[rVV10] PbSnSe2, neutral Pb on the Sn site (Pb_Sn) in a sheet, 36-atom supercell, referenced to the pure elements: defect formation energy = -0.03 eV
[r²SCAN] Sn2S3, neutral S vacancy (4-fold site) in a sheet, 30-atom cell, S-rich: defect formation energy = 1.98 eV
[MACE-MPA-0 (machine-learned potential)] ScPd5In2 [I4/mmm, #139], neutral Sc monovacancy (V_Sc), 32-atom supercell, referenced to the pure elements: defect formation energy = 4.02 eV
[optB88-vdW] SnPt3SSe7 [P3m1, #156], neutral Pt monovacancy (V_Pt) (site 1 of 3), 36-atom supercell, referenced to the pure elements (remark: doubtful: it includes the strain energy of another functional's geometry): defect formation energy = 3.10 eV